According to OFR2, Al substituting for Ge (next to 2 C and 2 Ge) in Ge4SiC (space group I-4m2) (1 in 20) has a density of electronic states g(E) within roughly 0.4 eV on either side of the Fermi level of 0.138 states/eV per atom.